First-principles data

Calculations on Y4O5 (P-43m) with r2SCAN meta-GGA yield a largest atom-resolved magnetic moment of 0.06 μB, a saturation magnetic polarisation J_s of 0.15 T and a Fermi-level spin polarization magnitude of 91 %.
Calculations on WRu2O7 (P2_1) with r2SCAN+rVV10 yield a largest atom-resolved magnetic moment of 1.02 μB, a saturation magnetic polarisation J_s of 0.00 T and a Fermi-level spin polarization magnitude of 0.00 %.
Calculations on CrF5 (Pbcm) with r2SCAN+U+rVV10 yield a largest atom-resolved magnetic moment of 0.84 μB, a saturation magnetic polarisation J_s of 0.00 T and a magnetic energy difference ΔE = E_other − E_FM (lowest-energy other order) of -3 meV per magnetic atom.
Calculations on Ni2Zn2O5 (C2/m) with r2SCAN+U (remark: the magnetic order is undecided) yield a largest atom-resolved magnetic moment of 1.46 μB, a saturation magnetic polarisation J_s of 0.26 T, a Fermi-level spin polarization magnitude of 91 % and a magnetic energy difference ΔE = E_other − E_FM (lowest-energy other order) of 0.0 meV per magnetic atom.
Calculations on ZnFe (P4/mmm) with r2SCAN meta-GGA yield a largest atom-resolved magnetic moment of 2.73 μB, a saturation magnetic polarisation J_s of 1.18 T, a Fermi-level spin polarization magnitude of 39 % and a magnetic energy difference ΔE = E_other − E_FM (lowest-energy other order) of 49 meV per magnetic atom.
Calculations on MnInO(AsO4) (P1) with r2SCAN+U+rVV10 yield a largest atom-resolved magnetic moment of 4.19 μB, a saturation magnetic polarisation J_s of 0.00 T and a magnetic energy difference ΔE = E_other − E_FM (lowest-energy other order) of -13 meV per magnetic atom.
Calculations on MnCrSiO4 (Pnma) with r2SCAN+U yield a largest atom-resolved magnetic moment of 4.29 μB, a saturation magnetic polarisation J_s of 0.15 T and a magnetic energy difference ΔE = E_other − E_FM (lowest-energy other order) of -26.4 meV per magnetic atom.
With r2SCAN meta-GGA, we obtain for RuSi2O6 (P2_1) a largest atom-resolved magnetic moment of 1.08 μB, a saturation magnetic polarisation J_s of 0.00 T and a Fermi-level spin polarization magnitude of 0.00 %.
With r2SCAN meta-GGA, we obtain for TiFePd6 (P63/mmc) a largest atom-resolved magnetic moment of 3.61 μB, a saturation magnetic polarisation J_s of 0.43 T, a Fermi-level spin polarization magnitude of 48 % and a magnetic energy difference ΔE = E_other − E_FM (lowest-energy other order) of 8 meV per magnetic atom.
Calculations on Cu2BaO3 (I4_1/amd) with r2SCAN+U yield a largest atom-resolved magnetic moment of 0.61 μB, a saturation magnetic polarisation J_s of 0.00 T and a magnetic energy difference ΔE = E_other − E_FM (lowest-energy other order) of -34.6 meV per magnetic atom.
Calculations on Mn3Bi (P63/mmc) with r2SCAN meta-GGA yield a largest atom-resolved magnetic moment of 3.94 μB, a saturation magnetic polarisation J_s of 0.00 T, a Fermi-level spin polarization magnitude of 0.00 % and a magnetic energy difference ΔE = E_other − E_FM (lowest-energy other order) of -27.2 meV per magnetic atom.
Calculations on Fe3Si4O12 (P-1) with r2SCAN+U+rVV10 yield a largest atom-resolved magnetic moment of 3.91 μB, a saturation magnetic polarisation J_s of 0.00 T and a magnetic energy difference ΔE = E_other − E_FM (lowest-energy other order) of -41 meV per magnetic atom.
With r2SCAN meta-GGA, we obtain for V2Nb3Ge (P2_1/m) a largest atom-resolved magnetic moment of 1.04 μB, a saturation magnetic polarisation J_s of 0.00 T, a Fermi-level spin polarization magnitude of 0.00 % and a magnetic energy difference ΔE = E_other − E_FM (lowest-energy other order) of -5 meV per magnetic atom.
With r2SCAN+rVV10, we obtain for SnGd2O5 (Cm) (remark: the magnetic order is undecided) a largest atom-resolved magnetic moment of 6.86 μB, a saturation magnetic polarisation J_s of 0.18 T and a magnetic energy difference ΔE = E_other − E_FM (lowest-energy other order) of -4 meV per magnetic atom.
With r2SCAN+rVV10, we obtain for MoNi2Se5 (P3m1) (remark: the magnetic order is undecided) a largest atom-resolved magnetic moment of 0.20 μB, a saturation magnetic polarisation J_s of 0.01 T, a Fermi-level spin polarization magnitude of 1 % and a magnetic energy difference ΔE = E_other − E_FM (lowest-energy other order) of 0.0 meV per magnetic atom.
Calculations on Mo3GaN5 (P1) with r2SCAN meta-GGA yield a largest atom-resolved magnetic moment of 0.26 μB, a saturation magnetic polarisation J_s of 0.00 T and a Fermi-level spin polarization magnitude of 12 %.
With r2SCAN meta-GGA, we obtain for Cr5Mg2C3 (I4/mmm) a largest atom-resolved magnetic moment of 1.71 μB, a saturation magnetic polarisation J_s of 0.00 T, a Fermi-level spin polarization magnitude of 0.00 % and a magnetic energy difference ΔE = E_other − E_FM (lowest-energy other order) of -37 meV per magnetic atom.
With r2SCAN meta-GGA, we obtain for GaPd7Mn13 (I4mm) a largest atom-resolved magnetic moment of 4.10 μB, a saturation magnetic polarisation J_s of 0.00 T, a Fermi-level spin polarization magnitude of 0.00 % and a magnetic energy difference ΔE = E_other − E_FM (lowest-energy other order) of -134 meV per magnetic atom.
With r2SCAN meta-GGA, we obtain for AlGaV5Ti (Cmmm) a largest atom-resolved magnetic moment of 1.30 μB, a saturation magnetic polarisation J_s of 0.00 T, a Fermi-level spin polarization magnitude of 0.00 % and a magnetic energy difference ΔE = E_other − E_FM (lowest-energy other order) of -47 meV per magnetic atom.
With r2SCAN+U, we obtain for K2Mn(CO3)2(O2) (P-1) a largest atom-resolved magnetic moment of 2.62 μB, a saturation magnetic polarisation J_s of 0.00 T and a magnetic energy difference ΔE = E_other − E_FM (lowest-energy other order) of -21.1 meV per magnetic atom.
With r2SCAN+rVV10, we obtain for Bi3GdO6 (P-42m) (remark: the magnetic order is undecided) a largest atom-resolved magnetic moment of 6.86 μB, a saturation magnetic polarisation J_s of 0.00 T and a magnetic energy difference ΔE = E_other − E_FM (lowest-energy other order) of -1 meV per magnetic atom.
With r2SCAN meta-GGA, we obtain for Pt3Co2Fe11 (Pm-3m) a largest atom-resolved magnetic moment of 3.16 μB, a saturation magnetic polarisation J_s of 2.20 T, a Fermi-level spin polarization magnitude of 56 % and a magnetic energy difference ΔE = E_other − E_FM (lowest-energy other order) of 93 meV per magnetic atom.
Calculations on NbSr (Pbcm) with r2SCAN meta-GGA (remark: the magnetic order is undecided) yield a largest atom-resolved magnetic moment of 0.07 μB, a saturation magnetic polarisation J_s of 0.00 T and a Fermi-level spin polarization magnitude of 4 %.
With r2SCAN meta-GGA, we obtain for OsBiO4 (C2/c) a largest atom-resolved magnetic moment of 1.12 μB, a saturation magnetic polarisation J_s of 0.00 T and a magnetic energy difference ΔE = E_other − E_FM (lowest-energy other order) of -208 meV per magnetic atom.
Calculations on Cu2Pd3Ni (P4/mmm) with DFT (PBEsol) (remark: the magnetic order is undecided) yield a largest atom-resolved magnetic moment of 0.80 μB, a saturation magnetic polarisation J_s of 0.19 T, a Fermi-level spin polarization magnitude of 57 % and a magnetic energy difference ΔE = E_other − E_FM (lowest-energy other order) of 0.0 meV per magnetic atom.
With r2SCAN meta-GGA, we obtain for LiCa4La6V6O26 (P-3) (remark: the magnetic order is undecided) a largest atom-resolved magnetic moment of 0.58 μB, a saturation magnetic polarisation J_s of 0.10 T, a Fermi-level spin polarization magnitude of 100 % and a magnetic energy difference ΔE = E_other − E_FM (lowest-energy other order) of 2 meV per magnetic atom.
With r2SCAN meta-GGA, we obtain for Nb2TiO6 (P321) a largest atom-resolved magnetic moment of 0.57 μB, a saturation magnetic polarisation J_s of 0.23 T and a Fermi-level spin polarization magnitude of 98 %.
Calculations on Pt3Fe4O12 (P6_3/mmc) with r2SCAN+U yield a largest atom-resolved magnetic moment of 3.75 μB, a saturation magnetic polarisation J_s of 0.00 T and a magnetic energy difference ΔE = E_other − E_FM (lowest-energy other order) of -242 meV per magnetic atom.
With r2SCAN meta-GGA, we obtain for Co3Fe3CrNb3Ge2 (P3m1) a largest atom-resolved magnetic moment of 3.18 μB, a saturation magnetic polarisation J_s of 0.33 T and a Fermi-level spin polarization magnitude of 7 %.
With r2SCAN+U, we obtain for CuNiO2 (Cmcm) a largest atom-resolved magnetic moment of 1.64 μB and a saturation magnetic polarisation J_s of 0.00 T.
With r2SCAN+U, we obtain for TcTiO4 (I4_1md) a largest atom-resolved magnetic moment of 1.59 μB, a saturation magnetic polarisation J_s of 0.00 T and a magnetic energy difference ΔE = E_other − E_FM (lowest-energy other order) of -99 meV per magnetic atom.
With r2SCAN meta-GGA, we obtain for KLiMn5Cu2As5 (P4/nmm) a largest atom-resolved magnetic moment of 3.96 μB, a saturation magnetic polarisation J_s of 0.00 T, a Fermi-level spin polarization magnitude of 0.00 % and a magnetic energy difference ΔE = E_other − E_FM (lowest-energy other order) of -333 meV per magnetic atom.